Computed values

[PBE] TiSn2O6 in C222 (remark: doubtful: the cell and its end members may not have kept one structure): alloy formation enthalpy from the P6222 parent compounds TiO2 and SnO2 = -18.88 meV/atom